First-principles data

DFT (r2SCAN) predicts that P substituting for S (site 2 of 6) in Mo3SnS6Se2 [P3m1] (1 in 18) (remark: doubtful: it includes the strain energy of another functional's geometry) has a ΔE_sub of 1.57 eV.
hybrid DFT (HSE06) gives neutral V_Ir (next to 12 Ir) in Ir3Pt [P4/mmm] (48-atom cell) an average DOS within approximately ±0.4 eV of the Fermi level of 0.830 states/eV per atom.
DFT (r2SCAN) gives the (100) facet of MgBeSn2As4 [I-4] (11.6 Å film) a surface energy γ of 0.83 J m-2.
DFT (PBEsol) predicts that PdZn3 [I4/mmm] has an average DOS within approximately ±0.2 eV of the Fermi level of 0.222 states/eV per atom and an average band velocity magnitude at EF of 10.46 10⁵ m/s.
GFN1-xTB (tight binding) predicts that GaAl2In2BP6 [Cm] has a cell volume per atom of 21.2 Å3/atom.
DFT (r2SCAN) gives a (110) slab of SrTl (about 8 Å thick, with Li for the outermost Sr) an average DOS within approximately ±0.2 eV of the Fermi level of 0.691 states/eV per atom.
DFT (PBEsol) predicts that the (11-20) surface of AgCuZn2 [R-3m] (8.2 Å film) has a surface energy γ of 1.21 J m-2.
DFT (PBEsol) gives the (100) facet of TiNbGe2Si2 [C2] (6.4 Å film) an electron work function of 4.30 eV.
DFT (r2SCAN) predicts that CsLiCdTe2 [I-4m2] has a bulk modulus B0 of 20 GPa.
DFT (r2SCAN) predicts that the (100) facet of Cs2MoOCl5 [I4mm] (14.3 Å film) has an ionization energy of 5.92 eV.
DFT (PBEsol) predicts that Zr substituting for Y in B2 YIn [Pm-3m] (1 in 16) has an average DOS within approximately ±0.4 eV of the Fermi level of 0.622 states/eV per atom.
r2SCAN+D3(BJ) gives MgBrAt [C2/m] an a of 14.69 Å, a cell parameter along the b axis of 4.096 Å and a c of 6.952 Å.
r2SCAN+rVV10 gives CaPb2Te3 [Immm] a calculated band gap of 1.42 eV.
vdW-DF3-opt1 gives the (100) facet of VMo [Pmmn] (9.2 Å film) a calculated band gap of 0.00 eV.
BEEF-vdW gives Zn_Co (11-fold site) in MnCo5Ge3 [P63/mcm] (1 in 20) (remark: not the ground state) a maximum site-projected spin moment of 2.829 Bohr magnetons.
r2SCAN+D3(BJ)-ATM predicts that Ga_Mg in MgZnS2 [P-4m2] (1 in 8) has a ΔE_sub of 3.23 eV.
SCAN+rVV10 gives Ta4SeS7 [R3m] an average DOS within approximately ±0.4 eV of the Fermi level of 0.426 states/eV per atom and an energy of mixing ΔE_mix (reference states: TaSe2 and TaS2, both in space group R-3m) of 0.521 meV atom⁻¹.
PET-OMat-S (machine-learned potential) predicts that Cd3Zn2Se3S2 [Cm] has a θD from elastic constants of 229.0 K.
DFT (r2SCAN) predicts that Mg substituting for Pt in half-Heusler TiPtGe [F-43m] (1 in 8) has an a of 5.989 Å, a doped-site bond distance d_avg, averaged over the 8 nearest neighbours of 2.662 Å and a volume change per atom of 2.098 %.
hybrid DFT (HSE06) gives the (001) facet of ScAu2Si [Cmcm] (10.4 Å film) (remark: doubtful: it includes the strain energy of another functional's geometry) a surface energy γ of 1.55 J m-2.
PET-OMat-S (machine-learned potential) gives half-Heusler ZrRuSb a formation enthalpy of -0.55 eV per atom.
DFT (r2SCAN) predicts that a (100) film of La2SnSe5 (about 12 Å thick (on the ordered crystal's own axes), with S for the outermost Se) has an average DOS within approximately ±0.2 eV of the Fermi level of 0.121 states/eV per atom.
MACE-MPA-0 (machine-learned potential) gives neutral Al_i in AgAl5 [P3m1] (48-atom cell, Al-rich) (remark: doubtful: the cell, or its vacuum, may be too small for this result) a defect formation energy of 2.26 eV.
DFT (PBEsol) predicts that the (110) surface of Sc4FeAl3 [P4/mmm] (4.5 Å film) has a mean nearest-neighbour distance of 2.627 Å, a distance between the top and bottom atomic planes of the slab of 3.234 Å and a smallest interatomic separation of 2.270 Å.
DFT (r2SCAN) gives Ba4Zn2BiSb3 [Cm] a hole effective mass mh* harmonically averaged over directions of 0.238 m_0 and an energy of mixing ΔE_mix (reference states: Ba2ZnBi2 and Ba2ZnSb2, both in space group Cmc21) of 0.066 meV atom⁻¹.
DFT (PBEsol) predicts that O_N in MgLa4N [P-1] (1 in 6) has a ΔE_sub of -2.69 eV.
vdW-DF3-opt2 predicts that the (110) surface of WPtNi [I4mm] (9.6 Å film) has an electron work function of 5.14 eV.
r2SCAN+rVV10 predicts that the (010) facet of iron dinitride [Pnnm] (6.8 Å film) has a calculated band gap of 0.00 eV.
PBEsol+DMFT predicts that a (11-20) film of ZrTa2WC4 (about 8 Å thick, with Nb for the outermost Ta) has a largest lasting magnetic moment of any d shell in the paramagnetic regime of 0.141 Bohr magnetons, a largest instantaneous d-shell magnetic moment of 1.683 Bohr magnetons and a QP mass enhancement of 1.027.
BLYP predicts that the (001) facet of Mg2Ni4C [I41/amd] (11.2 Å film) (remark: doubtful: it includes the strain energy of another functional's geometry) has a surface energy γ of 1.11 J m-2.
hybrid DFT (HSE06) predicts that a (110) slab of MgInSnBi (about 7 Å thick (on the ordered crystal's own axes), with Cd for the outermost In) has a calculated band gap of 0.00 eV.
N12-SX gives a (111) slab of Cs2MnBr6 (about 12 Å thick (on the ordered crystal's own axes)) a conduction band minimum below the vacuum level of 4.58 eV.